{"compound": "beta-RuP4", "method": "rev-vdW-DF2", "energy difference E(P21/c) − E(this phase) [eV/atom]": 0.014}
{"compound": "an isolated pair of neutral Cd and Bi atoms", "system": "lowest electronic state found, classical scattering by the repulsive part of the potential, by centre-of-mass energy", "method": "scalar-relativistic ωB97M-V", "remark": "not checked against measurements", "momentum transfer cross-section σ_mt at a collision energy of 100 eV [Å²]": 5.90, "momentum transfer cross-section σ_mt at a collision energy of 300 eV [Å²]": 3.91, "momentum transfer cross-section σ_mt at a collision energy of 1000 eV [Å²]": 2.27, "momentum transfer cross-section σ_mt at a collision energy of 3000 eV [Å²]": 1.27}
{"compound": "amorphous In-Ga oxide (In:Ga = 3:1)", "system": "O atom (bonded to 2 In and 1 Ga; 3.39 Å from the defect) at interstitial H (charge +1; as a hydroxyl; nearest metals In at 2.5 Å, In at 2.7 Å, In at 2.7 Å, In at 2.9 Å and In at 3.0 Å)", "method": "LAK on r²SCAN geometries", "remark": "such values missed their lab check; a learned potential made the glass; includes a lasting rearrangement of the glass", "C_Q(¹⁷O) [MHz]": 5.08}
{"compound": "S vacancy near the interface of amorphous SiO2 on monolayer MoS2", "system": "depth 1.5 Å in the MoS2 monolayer from interface 2, 3 Mo neighbours", "method": "HISS", "remark": "one site in one model; the defect moves or rebonds away from this site; not converged with the cell's size; the same calculation in HSE06 missed its lab check", "defect level (+1/0) above the valence band edge of monolayer MoS2 [eV]": 0.17}